Calculated properties

Crystal  Space group  System  Method  Result
Mg11Zn24SnO36  Fmm2  -  r²SCANh  E_f -1.99 eV atom⁻¹
Pb4Zr3TeO13  R3m  -  r²SCAN+rVV10  net magnetization 0.00 μB/atom
RbTlSe3  Cmc21  neutral Se monovacancy (V_Se)  r2SCAN meta-GGA  total magnetic moment difference (cell with one vacancy minus perfect cell) 0.00 Bohr magnetons
ScGeSe  P4/nmm  neutral Se monovacancy (V_Se), in the selenium-rich limit  r2SCAN meta-GGA  E_form 2.23 eV